First-principles data

When RbNaTiO3 [C2/c] is calculated with DD-r2SCANH with spin-orbit coupling, the calculated electronic band gap is 7.00 eV.
We ran r2SCAN+rVV10 on SrRhSi [P4/nmm] and found that its calculated electronic band gap is 0.00 eV.